BaAg2GeSe2S2 (C2) was studied in r2SCAN+SOC, where its spin splitting of the valence band equals 0.00 meV, its spin-splitting energy ΔE (CB) equals 0.00 meV and its CB spin-splitting coefficient α equals 0.10 eV Å.

ZrNiAuAl (P63mc, #186) was studied in DFT-r2SCAN, where its Bader partial charge averaged over Zr sites equals 1.73 e, its Bader partial charge averaged over Ni sites equals -1.26 e, its Bader partial charge averaged over Au sites equals -2.05 e and its Bader partial charge averaged over Al sites equals 1.58 e.

Within DFT-r2SCAN, FeNiSi2 (Cm, #8) is found to have a ΔE_f of -0.32 eV atom⁻¹.

Within r2SCAN+rVV10, PtTeCl (P42/mmc, #131) is found to have a calculated E_gap with SO coupling of 0.00 eV.

Within r2SCAN+rVV10, Rb3InP2 (P-1, #2) is found to have an electron effective mass for density of states calculations of 0.23 m_0, an effective density of states at the conduction band edge at 300 K of 2.7e+18 cm⁻³, an energy offset of the second conduction band from the first of 0.46 eV, a hole effective mass of 1.7 m_0, a hole density-of-states effective mass of 2.8 m_0 and a N_V (300 K) of 1.2e+20 cm⁻³.

Within r2SCAN+rVV10, Y8PtAs3Te4 (R-3m) is found to have a calculated E_gap with SO coupling of 0.00 eV.

Sr3Pd8Cu (R3m, #160) was studied in DFT-r2SCAN, where its real relative permittivity (n² − k²) at 633 nm equals -4.2 and its imaginary part of the relative permittivity at 633 nm equals 16.

Within DFT-HSE06, Cu2CdGeTe2S2 (C2, #5) is found to have a calculated bandgap of 1.05 eV.